First-principles data

With HSE06 on r2SCAN geometries, we obtain for an In atom (neighbours O at 2.01, 2.16, 2.17, 2.22 and 2.29 Å; nearest metal In at 3.25 Å; 4.72 Å from the defect) at an O vacancy holding one H (charge 0; as H on metal; the missing O was bonded to 2 In and 1 Ga; nearest metals Ga at 1.7 Å, In at 2.6 Å, Ga at 2.9 Å, Zn at 3.2 Å and Ga at 3.5 Å) in low-density amorphous InGaZnO4 (5.53 g/cm³) (remark: not checked against measurements; a learned potential made the glass; it may ionize in a larger cell; this method's Ga and In couplings were 30 to 70% too small in two measured radicals; the isotropic part lacks core polarization; this form is never the stable one in HSE06) an isotropic ¹¹⁵In hyperfine coupling of 157 MHz, a principal ¹¹⁵In hyperfine value (smallest in size) of 153 MHz, a principal ¹¹⁵In hyperfine value (middle in size) of 154 MHz and a principal ¹¹⁵In hyperfine value (largest in size) of 162 MHz.